Calculated properties

Formula	Space group	System	Functional	Remark	Result
Ta<sub>2</sub>Si (ditantalum silicide)	I4/mcm, tetragonal	Ti<sub>Si</sub>, substituted fraction x = 1/8	r2SCAN	-	a-axis lattice constant 6.204 Å; c 5.083 Å; average of the 10 shortest interatomic distances from the doping site 2.652 Å; atomic volume change ΔΩ/Ω<sub>0</sub> 1.829 %
Ba<sub>4</sub>HfZrO<sub>8</sub> (barium hafnium zirconium oxide)	Cmmm, orthorhombic	-	HSE06	-	average distance between Hf and its 6 nearest neighbours 2.080 Å
WMoSSe3	-	sheet	HISS	doubtful	electron affinity 3.91 eV
Y-Sc-Al compound Y<sub>3</sub>ScAl<sub>4</sub>	P4/mmm, tetragonal	(110) facet, film 4.9 angstroms in thickness	PBEsol	-	γ<sub>surf</sub> 1.22 J m⁻²
BaTaRhO<sub>6</sub> (barium tantalum rhodium oxide)	P312, trigonal	(11-20) facet, film 5.3 angstroms in thickness	PBEsol	-	E<sub>vac</sub> − E<sub>VBM</sub> 5.82 eV
Zr<sub>4</sub>PtSi (zirconium platinum silicide)	P4/mcc, tetragonal	(101) facet, film 8.3 angstroms in thickness	mBEEF	-	calculated energy gap 0.00 eV
L12 Ir<sub>3</sub>Nb (311) surface	-	film 5.9 angstroms in thickness	PBEsol	-	density of electronic states g(E) within roughly 0.2 eV on either side of the Fermi level 1.146 states/eV per atom
K2CdSbH	P21/m	(010) surface, 9.6 Å film	HSE06	-	film thickness (nucleus to nucleus) 7.726 Å; minimum distance between any two atoms 1.875 Å
Ti-Nb-Ru compound Ti<sub>3</sub>Nb<sub>2</sub>Ru<sub>5</sub>	P4/mmm, tetragonal	(110) facet, film 4.3 angstroms in thickness	r2SCAN	-	mean nearest-neighbour distance 2.535 Å; film thickness (nucleus to nucleus) 2.236 Å; minimum distance between any two atoms 2.505 Å
W-Co-Pt compound WCoPt<sub>2</sub>	I4/mmm, tetragonal	-	PBEsol+DMFT	-	max. long-lived d moment (PM state) 0.539 Bohr magnetons; instantaneous d-shell moment (maximum over sites) 1.530 Bohr magnetons; quasiparticle mass renormalization 1.460
MoSeTe	-	As<sub>Te</sub> in a sheet, substituted fraction x = 1/12	HSE06	-	calculated largest eigenvalue gap in the neighborhood of the Fermi level 1.523 eV; calculated gap between the highest occupied and lowest unoccupied levels 0.000 eV
Ru-Co compound RuCo<sub>3</sub>	P-6m2, hexagonal	(11-20) facet, film 6.4 angstroms in thickness	PBEsol	-	net magnetic moment μ 1.29 μ_B/atom
BaSrTiSe<sub>4</sub> (barium strontium titanium selenide)	P2<sub>1</sub>/m, monoclinic	-	r2SCAN	-	a-axis lattice constant 7.127 Å; b-axis lattice constant 7.068 Å; c 8.971 Å
Sc<sub>2</sub>NO	R-3m, rhombohedral	Lu<sub>Sc</sub>, substituted fraction x = 1/26	r2SCAN	-	ΔE<sub>sub</sub> 0.53 eV
Fe-Co compound FeCo<sub>4</sub>	P-3m1, trigonal	(10-10) facet, film 8.5 angstroms in thickness	HSE06	-	net magnetic moment μ 2.11 μ_B/atom
GaAl3P3As	P3m1	(11-20) surface, 5.8 Å film	HSE06	-	electron affinity 4.29 eV
InGaAsSb	Cm	(010) surface, 6.5 Å film	HSE06	-	calculated E<sub>g</sub>^dir 1.066 eV
MoCoNi2Si5	I-4m2	Ti substituting for Mo, 1 in 5	MS-B86bl	-	density of electronic states g(E) within roughly 0.4 eV on either side of the Fermi level 0.388 states/eV per atom
TiCuSb	I4/mmm	-	r2SCAN	-	a-axis lattice constant 3.918 Å; c 13.48 Å; ρ<sub>calc</sub> 7.485 g/cm³; mean nearest-neighbour distance 2.723 Å; minimum distance between any two atoms 2.719 Å
Mg6PtAg2	P-3m1	-	HSE06	doubtful: it includes the strain energy of another functional's geometry	enthalpy of formation -0.32 eV/atom
Mn<sub>2</sub>AsSb (11-20) surface	P-6m2, hexagonal	film 7.5 angstroms in thickness	v2-sregTM	-	density of electronic states g(E) within roughly 0.2 eV on either side of the Fermi level 0.602 states/eV per atom; spin polarisation of the electronic states near the Fermi level -5.99 %; maximum spin magnetic moment on a single atom 3.698 Bohr magnetons
ZnNaSeH	R-3m, rhombohedral	V<sub>Na</sub>[0] (next to 6 Se), vs. pure elements, 32 atoms/cell	PBEsol	-	energy of formation 2.64 eV
Cs<sub>5</sub>CuAs<sub>2</sub> (cesium copper arsenide)	R-3m, rhombohedral	-	PET-OMat-S+D3(BJ) (machine-learned potential)	-	G<sub>Hill</sub> 8.79 GPa; polycrystalline Young's modulus (Hill) 22.32 GPa; elastic stiffness coefficient c<sub>11</sub> 29.13 GPa; elastic stiffness coefficient c<sub>12</sub> 14.42 GPa; elastic stiffness coefficient c<sub>13</sub> 4.52 GPa; elastic stiffness coefficient c<sub>33</sub> 39.90 GPa
SnGe<sub>2</sub>SiTe<sub>5</sub>S<sub>3</sub>	P1, triclinic	-	PBEsol	-	average volume per atom 29.9 Å³/atom
Tl<sub>3</sub>VSe<sub>4</sub> (thallium vanadium selenide)	I-43m, cubic	Te<sub>Se</sub>, substituted fraction x = 1/16	r2SCAN	-	calculated largest eigenvalue gap in the neighborhood of the Fermi level 1.658 eV; calculated gap between the highest occupied and lowest unoccupied levels 1.658 eV
Sc-Pt-Bi compound Sc<sub>2</sub>Pt<sub>9</sub>Bi	P4/mmm, tetragonal	Pd<sub>Pt</sub> (site 3 of 4), substituted fraction x = 1/18	PBEsol	-	density of electronic states g(E) within roughly 0.4 eV on either side of the Fermi level 0.507 states/eV per atom
Pt-Cu-In compound Pt<sub>2</sub>CuIn<sub>4</sub>	R-3m, rhombohedral	Pd<sub>Pt</sub>, substituted fraction x = 1/8	HSE06	-	density of electronic states g(E) within roughly 0.4 eV on either side of the Fermi level 0.385 states/eV per atom
Ti2TaMn	P4/mmm	-	PBEsol	-	density of electronic states g(E) within roughly 0.4 eV on either side of the Fermi level 1.093 states/eV per atom
YTiF<sub>6</sub> (yttrium titanium fluoride)	Fm-3m, cubic	-	PBEsol	-	incompressibility 90 GPa
Al<sub>2</sub>In<sub>3</sub>P<sub>2</sub>As<sub>3</sub> (100) surface	Imm2, orthorhombic	film 8.2 angstroms in thickness	HSE06	-	E<sub>vac</sub> − E<sub>VBM</sub> 5.58 eV
La<sub>3</sub>Ta<sub>2</sub>N<sub>6</sub> (lanthanum tantalum nitride)	I4/mmm, tetragonal	(101) facet, film 11.9 angstroms in thickness	PBEsol	-	density of electronic states g(E) within roughly 0.2 eV on either side of the Fermi level 0.177 states/eV per atom
NiKCsC<sub>4</sub>N<sub>4</sub>	C2/c, monoclinic	V<sub>N</sub>[0] (site 1 of 2), 44-site supercell	HSE06	-	calculated largest eigenvalue gap in the neighborhood of the Fermi level 2.915 eV; calculated gap between the highest occupied and lowest unoccupied levels 2.915 eV; cell spin magnetic moment 1 Bohr magnetons; maximum spin magnetic moment on a single atom 0.191 Bohr magnetons